crystal  symmetry  system  theory  computed band gap [eV]  experiment
hafnium molybdenum selenide HfMo2Se6  #164  -  HSE06  0.0  -
hafnium oxide HfO2  #137  -1.6% biaxial strain parallel to (001)  GW (G₀W₀@PBE)  6.3  unstrained HfO2 (monoclinic, P21/c): band gap 6.0 eV (approximate)
copper gallium tungsten oxide CuGaW2O8  #3  -  GGA-PBE  0.6  -
tolbachite (CuCl2)  -  -  LDA  0.0  -
SnGeO4  #31  +2% biaxial strain parallel to (010)  GW (G₀W₀@PBE)  1.6  -
copper indium gallium oxide Cu2InGaO4  #10  -  revPBE  0.6  -
Ga4TeSeS2  P3m1  -  PBEsol+D3(BJ)  0.2  -
Mo2SeTe3  P3m1  -1% biaxial strain in the (0001) plane  TASK  0.9  -
marcasite FeS2  #58  -  r²SCAN  1.3  -
niobium osmium oxide NbOsO4  #65  uniaxial strain ε = -1% along [100]  GGA-PBE  0.0  -
In6AlBN2P6  #44  uniaxial strain ε = +1.5% along [010]  PBEsol+D3  0.0  -
hafnium vanadium oxide HfVO4  #4  spins antiparallel between neighbouring (010) planes  HSE06  2.6  -